Fe<sub>3</sub>Co<sub>4</sub>Rh [P4/mmm] by r²SCAN -> magnetisation 2.14 T, spin polarisation at Fermi level -64 %
Pd<sub>2</sub>MnSi [Cmcm] by r²SCAN -> magnetisation 0.86 T, spin polarisation at Fermi level 4 %
PbFCl-type europium oxychloride [P4/nmm] by r²SCAN -> magnetisation 1.31 T, spin polarisation at Fermi level 100 %
KLi<sub>6</sub>UO<sub>6</sub> [R-3m] by r²SCAN+U -> magnetisation 0.076 T
Mn3CrSe6 [R-3] by r²SCAN -> magnetisation 0.83 T, spin polarisation at Fermi level 100 %
MnScCr<sub>2</sub>Se<sub>6</sub> [R3] by r²SCAN -> magnetisation 0.55 T, spin polarisation at Fermi level 100 %
Gd<sub>2</sub>Y<sub>2</sub>CBr<sub>5</sub> [C2/m] by r²SCAN+rVV10 -> magnetisation 0.014 T, spin polarisation at Fermi level 22 %
Ni<sub>5</sub>Cu<sub>2</sub>Zn [I4/mmm] by r²SCAN -> magnetisation 0.28 T, spin polarisation at Fermi level -48 %
C30H16CuN6O2 [P-1] by r²SCAN+rVV10 -> magnetisation 0.021 T
CuZnBr<sub>4</sub> [I-4] by r²SCAN+rVV10 -> magnetisation 0.068 T
NiPt<sub>8</sub> [I4/mmm] by r²SCAN -> magnetisation 0.25 T, spin polarisation at Fermi level -13 %
Ni7Pd [P-6m2] by r²SCAN -> magnetisation 0.70 T, spin polarisation at Fermi level -80 %